Simulation summary

Calculations on Mn3AlC [Pm-3m, No. 221] with r2SCAN yield a formation energy of -0.18 eV/atom. Calculations on MnSc2AlO6 [P-6m2] with r2SCAN+U yield a density of 4.15 g/cm³ and an energy above competing phases of 43 meV/atom. Calculations on a Cu2ZnFeAl3Te8(114) slab [Cmm2, No. 35] with r2SCAN+rVV10 yield a surface energy of 0.53 J/m2. With r2SCAN, we obtain for the (112) surface of TlAgHg2Si2O2F12 [P1] (remark: may be polar) a surface energy of 0.43 J/m2.